Computed values

## beta-MoSi₂ (space group No. 180), Sc_Mo, substituted fraction x = 1/9
DFT-HSE06 results
computed gap between filled and empty levels: 0.000 eV

## monoclinic Hg₄Cd₄S₅Te₃ (space group No. 6), As_Te (site 1 of 3), substituted fraction x = 1/6
DFT-HSE06 results
computed gap between filled and empty levels: 0.000 eV

## Sn2Si3 (space group I-4m2), B substituting for Si (site 1 of 3), 16.7% B
DFT-PBEsol results
computed gap between filled and empty levels: 0.000 eV

## trigonal Sn₃Ca₉O₂ (space group No. 164), V_Ca⁰ (14-fold site), simulation box of 28 atoms
SOGGA11 results
computed gap between filled and empty levels: 0.123 eV

## MnBi2GeS6 (space group R3)
BEEF-vdW results
remark: not the ground state; doubtful: the moment doesn't fit the electron count, so bands are partly filled on this k-mesh
computed gap between filled and empty levels: 0.000 eV

## 8H-SiC (space group P63mc), Cl substituting for C (site 3 of 4), 12.5% Cl
DFT-HSE06 results
computed gap between filled and empty levels: 0.000 eV

## LiTl2GaF6 (space group P-3m1), neutral Tl vacancy, 30-atom cell
evGW@r2SCAN results
computed gap between filled and empty levels: 4.237 eV

## Cu2CdSnS2Se2 (space group Fmm2), As substituting for Se, 1 in 8
r2SCAN+D3(BJ) results
computed gap between filled and empty levels: 0.000 eV

## trigonal Zn₄Hg₂S₅Se (space group No. 156), In_Hg (site 1 of 2), substituted fraction x = 1/6
DFT-HSE06 results
computed gap between filled and empty levels: 0.000 eV

## 4H-Ge, Li_Ge (site 1 of 2), substituted fraction x = 1/32
DFT-HSE06 results
computed gap between filled and empty levels: 0.000 eV

## triclinic ReGe₅N₆O₃ (space group No. 1), pair arrangement: intermediate
PBE0 results
computed gap between filled and empty levels: 2.485 eV
net spin moment of the cell: 2 μB
largest spin moment on one atom: 0.462 μB

## hexagonal CuKSe (space group No. 194), Br_Se, substituted fraction x = 1/8
DFT (LDA) results
computed gap between filled and empty levels: 0.000 eV